Computed values

We ran DFT (r2SCAN) on Zn3P2S8 in I-4m2 and found that its energy of formation is -0.47 eV per atom.
We ran DFT (r2SCAN) on Ti8N8H in F-43m (nonmagnetic calculation) and found that its density is 5.33 g/cm³, its cohesive energy is 6.28 eV/atom and its states at Fermi level is 0.414 per eV per atom.
When Rh3Bi2Se2 (rhodium bismuth selenide) in C2/m is calculated with DFT (r2SCAN), the net moment is 0.00 μB per atom.
When Ba8Sr8HfTi15O48 in Imm2 is calculated with r²SCANh, the net moment is 0.00 μB per atom.
We ran DFT (r2SCAN) on intermetallic Sr2Pd3 in Cmce and found that its net moment is 0.00 μB per atom.
When the (011) surface plane of Sc2Zn3Si (scandium zinc silicide) in Pmc2_1 is calculated with RPBE, the adsorption energy of whole N2 in RPBE is -0.45 eV.
When LaCuOSe in P4/nmm is calculated with hybrid DFT (HSE06), the theoretical band gap is 2.69 eV. In the lab, it shows a band gap of 2.82 eV (tetragonal, direct).
We ran the study of a defect (r²SCAN+rVV10, against HSE06's band edges) on interstitial Ag (Ag_i) in Sn(SCN)F in Pnma and found that its defect's formation energy in mid-gap, under the growth that favours it is 1.28 eV and its interstitial's formation energy in mid-gap, from its element is 1.28 eV.
We ran DFT (r2SCAN) on intermetallic Nb2Ru in P-3m1 and found that its shear modulus is 95 GPa and its Young's modulus is 249 GPa.
We ran r²SCAN+rVV10 on BaSrZnP2 in Cmc21 and found that its density is 4.41 g/cm³, its energy above competing phases is -5 meV/atom and its cohesive energy is 3.71 eV/atom.
We ran r²SCAN+rVV10 on intermetallic Ba3Mg2Bi4 in C2/m and found that its energy of formation is -0.93 eV per atom.
We ran the study of doping limits (r²SCAN, against HSE06's band edges) on Li3LaSb2 (lithium lanthanum antimonide) in P-3m1 and found that its n-type doping limit below the conduction-band bottom is -0.84 eV, its p-type doping limit above the valence-band top is -0.79 eV and its lower doping limit is -0.84 eV.